Calculated properties

With r2SCAN molecular dynamics, we obtain for the recoil ejection of H from the surface of silicon (100) (clean p(2×2) asymmetric-dimer starting surface, HBr uptake 3.4 nm⁻²) (H atom 0.62 Å below the topmost atom, with 1 H-Si bond to the surface, 3.719 eV recoil along the outward surface normal, 1.18 nm² cell, 0 K, single trajectory) a vertical rise Δz of H at 2.13 fs of 0.53 Å, a vertical rise Δz of H at 4.96 fs of 1.05 Å, a vertical rise Δz of H at 9.25 fs of 1.56 Å and a vertical rise Δz of H at 15.35 fs of 2.05 Å.